Within r2SCAN molecular dynamics, a lattice Sb atom given an initial recoil energy in GaSb (F-43m, cubic) (14.3 eV PKA bonded to 4 Ga, 144-atom supercell, 0 K, recoil along [0.75 0.4 1], 54° from the direction to a bonded neighbor, impact parameter 1.4 Å relative to the Sb atom 4.1 Å ahead, single trajectory) is found to have a number of surviving Ga vacancies of 1, a number of surviving Sb vacancies of 0.00, a number of surviving interstitials, off-site atoms and antisites of 2, a number of replacement atoms (excluding antisites) of 0.00 and a final distance of the primary recoil atom from its original lattice site of 5.1 Å.